Simulation summary

compound, symmetry, theory, formation energy [eV per atom]
Ca8Bi5Sb, I-4, r2SCAN+rVV10, -1.06
Ni6In2N, Fm-3m, r²SCAN, -0.11
Ba3Co2Sn7, Cmmm, r²SCAN, -0.35
Ca2YZn, P4mm, r²SCAN, -0.13
K2ZrSnTe4, P2/m, r2SCAN+rVV10, -0.99
CsPbMnCl6, P1, r2SCAN+U+rVV10, -1.54
MgFe2CoC, P4/mmm, r²SCAN, 0.12
Ru3IrO8, Immm, r²SCAN, -1.14